Computed values

r2SCAN+D3(BJ) run on Ti6NO2 [P-31m], (11-20) surface, 10.2 Å film finished: surface energy = 3.22 J/m2
AM05 run on layered perovskite TiLaNaO4(1 0 0) slab, film thickness 9.4 Å finished: ionization potential = 4.57 eV
DFT-r2SCAN run on tetragonal Zn4CaGe3 [P4/mmm, no. 123], neutral oxygen at an interstitial site, 32 atoms/cell finished: largest shift of a host atom = 0.169 Å
DFT-HSE06 run on hexagonal Al2InC [P6_3/mmc, no. 194], gallium on the indium site, sublattice concentration 1/8 finished: density of states within about 0.4 eV of the Fermi level = 0.143 states/eV per atom